Computed values

Formula	Symmetry	Case	Method	Remark	Result
a-InGaZnO<sub>4</sub> (6.9 OH/nm²)	-	band of the bend of OH bonded to Ga (one mode per cell) at the reacting site before the step O-H* + O-SiMe2(NMe2)* → (O)2SiMe2* + HNMe2 (earlier: SiMe2(NMe2)2 binds at O-H and loses NMe2 as HNMe2), lateral cell size 1.2 nm²	PBEsol	such values missed their lab check in r2SCAN+rVV10; one small patch, and a learned potential made the glass	harmonic frequency 833 1/cm
Ru(0001) covered by a quarter monolayer of hcp-hollow O in a (2×2) structure	-	band of the rock of CH3 bonded to C (mixed with the twist of CH2 bonded to C and two Ru; the 4th highest in wavenumber of 4 such; one mode per cell) at the reacting site after the step ZnEt2 → ZnEt* + Et*, lateral cell size 1.0 nm²	PBEsol	such values missed their lab check in r2SCAN+rVV10; the product may have lower forms	harmonic frequency 824 1/cm
α-cristobalite SiO<sub>2</sub>(101) surface with 4.9 single silanol groups per nm²	-	band of the O-H stretch of OH bonded to Hf and Si (one mode per cell) at the reacting site after the step O-HfCl3* + MeNH2 → O-HfCl2(NHMe)* + HCl (earlier: HfCl4 binds at O-H and loses Cl as HCl), lateral cell size 1.6 nm²	r2SCAN+rVV10	such values missed their lab check in r2SCAN+rVV10; the product may have lower forms	harmonic frequency 3669 1/cm; anharmonicity-corrected wavenumber (Morse model) 3476 1/cm; vibrational wavenumber in the harmonic approximation with hydrogen exchanged for deuterium 2671 1/cm
clean (110) surface of tantalum	-	band of the bend of CH bonded to two C and two Ta (mixed with the C-C stretch of CH bonded to two C and Ta; the 5th highest in wavenumber of 9 such; 2 modes per cell) at the reacting site after the step RuCp2 → Ru(C5H5)* + C5H5*, lateral cell size 1.2 nm²	PBEsol	such values missed their lab check in r2SCAN+rVV10; the product may have lower forms	intensity-weighted mean harmonic frequency 941 1/cm
bare monoclinic HfO2(-111)	-	band of the antisymmetric deformation of CH3 bonded to N (8 modes per cell) at the reacting site after the step SiMe2(NMe2)2 → SiMe2(NMe2)* + NMe2*, 1.3 nm² cell	PBEsol	such values missed their lab check in r2SCAN+rVV10; the product may have lower forms	intensity-weighted mean harmonic frequency 1417 1/cm
cubic Y<sub>2</sub>O<sub>3</sub>	-	calcium-for-yttrium substitution neighboring a nitrogen-for-oxygen substitution (Ca<sub>Y</sub>–N<sub>O</sub>), charge +3, C1 symmetry, local vibrational mode: the highest of 3	HSE06 at r2SCAN's lattice	its lab check passed, but had no case like this	harmonic vibrational frequency 1150 1/cm
OH-terminated α-Al<sub>2</sub>O<sub>3</sub>(0001) with 15.3 bridging OH nm⁻²	-	band of the bend of OH bonded to two Al (the highest in wavenumber of 3 such; one mode per cell) at the reacting site after the step O-SiMe3* + Al2Me6 → O-Al2Me5* + SiMe4 (earlier: SiMe3(NMe2) binds at O-H and loses NMe2 as HNMe2), lateral cell size 1.4 nm²	PBEsol	such values missed their lab check in r2SCAN+rVV10; the product may have lower forms	harmonic frequency 1034 1/cm
4H-SiC	-	boron-for-silicon substitution neighboring a scandium-for-silicon substitution (B<sub>Si</sub>–Sc<sub>Si</sub>), 4H polytype, charge -1, Cs symmetry, local vibrational mode: the highest of 4, in a phonon gap	PBEsol at r2SCAN's lattice	its lab check passed, but had no case like this	harmonic vibrational frequency 716 1/cm
p(2×2) buckled-dimer reconstruction of clean Ge(100)	-	band of the rock of CH3 bonded to N (mixed with the antisymmetric deformation of CH3 bonded to N; the highest in wavenumber of 3 such; 4 modes per cell) at the reacting site after the step Hf(NMe2)4 → Hf(NMe2)3* + NMe2*, lateral cell size 1.3 nm²	rev-vdW-DF2	the product may have lower forms	intensity-weighted mean harmonic frequency 1233 1/cm
wurtzite AlN	P63mc	B on Al's site next to a vacancy of Al, charge -3, C1 symmetry, local vibrational mode: the only one, mainly a stretch of N-B	PBEsol at r2SCAN's lattice	the structure may be metastable in r2SCAN	harmonic vibrational frequency 964 1/cm
hexagonal La<sub>2</sub>O<sub>3</sub>	P-3m1, #164	aluminum-for-lanthanum substitution neighboring a nitrogen-for-oxygen substitution (Al<sub>La</sub>–N<sub>O</sub>), charge -1, at a 4-fold site of O, C1 but nearly Cs symmetry, local vibrational mode: the 4th highest of 4, mainly a stretch of O-Al	r2SCAN	its lab check passed, but had no case like this; may lie within the host's longitudinal optical band	harmonic vibrational frequency 580 1/cm; harmonic LVM frequency (defect nitrogen as ¹⁵N instead of ¹⁴N) 579 1/cm; ω<sub>harm</sub> (¹⁶O→¹⁸O, one O at 1.84 Å from defect Al) 570 1/cm
clean (110) surface of molybdenum	-	band of the N-C stretch of CH3 bonded to N (mixed with the N-C stretch of CH2 bonded to two Mo and N; one mode per cell) at the reacting site after the step NMe2* → MeN=CH2* + H* (earlier: NMe2 is adsorbed alone), lateral cell size 1.1 nm²	rev-vdW-DF2	such values missed their lab check in r2SCAN+rVV10; the product may have lower forms	harmonic frequency 1119 1/cm
zinc-blende GaAs	F-43m, #216	beryllium-for-gallium substitution neighboring a tellurium-for-arsenic substitution (Be<sub>Ga</sub>–Te<sub>As</sub>), charge 0, C3v symmetry, local vibrational mode: the highest of 2, 2-fold degenerate	PBEsol at r2SCAN's lattice	-	harmonic wavenumber for a supercell of 64 lattice sites with single-k-point sampling 508 1/cm
ordered Hf<sub>0.5</sub>Zr<sub>0.5</sub>O<sub>2</sub>	Pc, #7	tungsten-for-hafnium substitution neighboring the oxygen self-interstitial (W<sub>Hf</sub>–O<sub>i</sub>), polar orthorhombic phase, Hf and Zr in alternate (001) planes, charge 0, at a 3-fold site of O, C1 symmetry, local vibrational mode: the 2nd highest of 2, mostly of atoms other than the defect's O	r2SCAN	its lab check passed, but had no case like this; may lie within the host's longitudinal optical band	harmonic vibrational frequency 819 1/cm; harmonic wavenumber after ¹⁶O → ¹⁸O isotopic substitution of the defect's oxygen 814 1/cm; localized-mode frequency in the harmonic approximation with an O at 2.44 Å from the defect's O labeled as ¹⁸O rather than ¹⁶O 800 1/cm
β-Si3N4(0001) with 6.0 NH2 and 6.0 NH per nm²	-	band of the Si-N stretch of NH2 bonded to Si (mixed with the motion of the slab's own bonds; the higher in wavenumber of 2 such; 2 modes per cell) at the reacting site after the step Ru(chd)(CO)3 → Ru(chd)(CO)2* + CO (chd = 1,3-cyclohexadiene), 1.5 nm² cell	rev-vdW-DF2	such values missed their lab check in r2SCAN+rVV10; the product may have lower forms	intensity-weighted mean harmonic frequency 841 1/cm
dimerized Si(100) slab (2×1 reconstruction, one terminal H per dimer atom)	-	band of the umbrella of CH3 bonded to Si (3 modes per cell) at the reacting site after the step Si-H* + SiMe3(NMe2) → Si-SiMe3* + HNMe2, lateral cell size 1.2 nm²	r2SCAN+rVV10	the product may have lower forms	harmonic vibrational frequency for an electric field normal to the surface 1259 1/cm; band position (harmonic, electric vector parallel to the surface) 1254 1/cm
Si<sub>0.5</sub>Ge<sub>0.5</sub>(100) with every dimer's Si capped by OH and its Ge by H, the OH groups on alternate sides of the row	-	gain peak (mostly the antisymmetric C-H stretch of CH3 bonded to N; the higher in wavenumber of 2 such) in the infrared difference spectrum (after less before, reacting groups only, field normal to the surface, 20 cm-1 line width) of the step O-H* + Hf(NMe2)4 → O-Hf(NMe2)3* + HNMe2, lateral cell size 1.2 nm²	r2SCAN+rVV10	one random arrangement of the alloy; the product may have lower forms	harmonic frequency 3075 1/cm
bare Rh(111)	-	band of the bend of CH bonded to two C and Ru (mixed with the C-C stretch of CH bonded to two C and Ru; the 4th highest in wavenumber of 6 such; 2 modes per cell) at the reacting site after the step RuCp2 → Ru(C5H5)* + C5H5*, 1.0 nm² cell	PBEsol	such values missed their lab check in r2SCAN+rVV10; the product may have lower forms	intensity-weighted mean harmonic frequency 987 1/cm
wurtzite GaN	-	arsenic-for-nitrogen substitution neighboring a phosphorus-for-nitrogen substitution (As<sub>N</sub>–P<sub>N</sub>), charge +1, C1 symmetry, local vibrational mode: the 3rd highest of 3, mainly a stretch of Ga-P, in a phonon gap	PBEsol at r2SCAN's lattice	its lab check passed, but had no case like this	harmonic vibrational frequency 389 1/cm
cubic diamond (C)	-	substitutional sulfur impurity neighboring a hydrogen interstitial defect (S<sub>C</sub>–H<sub>i</sub>), charge +1, C3v symmetry, local vibrational mode: the 2nd highest of 2, a bend or wag of H across its bond to S, 2-fold degenerate	PBEsol at r2SCAN's lattice	-	harmonic vibrational frequency 1923 1/cm
O/W(110) (2×1), 0.5 ML in threefold hollow sites	-	band of the rock of CH3 bonded to N (mixed with the antisymmetric N-C stretch of CH3 bonded to N; the 3rd highest in wavenumber of 3 such; 2 modes per cell) at the reacting site after the step SiMe3(NMe2) → SiMe3* + NMe2*, lateral cell size 1.1 nm²	rev-vdW-DF2	such values missed their lab check in r2SCAN+rVV10; the product may have lower forms	intensity-weighted mean harmonic frequency 1068 1/cm
clean (111) surface of iridium	-	band of the rock of CH3 bonded to Ga (the 3rd highest in wavenumber of 3 such; one mode per cell) at the reacting site after the step GaMe3 → GaMe2* + Me*, lateral cell size 1.0 nm²	PBEsol	such values missed their lab check in r2SCAN+rVV10; the product may have lower forms	harmonic frequency 613 1/cm